Calculated properties

Crystal; Space group; Theory; DOS near E_F (about ±0.2 eV) [states/eV per atom]
Sc2PtCuAl4; Amm2; LDA; 0.311
ZrY2N3; No. 164; r2SCAN+SOC; 0.184